Calculated properties

[r2SCAN] GeAs [I4mm]: perceptual lightness L* = 82, a* value = -4, CIELAB b* = -4, C* (CIELAB color) = 6
[r2SCAN] Zr2TeSe [P4mm]: perceptual lightness L* = 74, a* value = -2, CIELAB b* = 7, C* (CIELAB color) = 7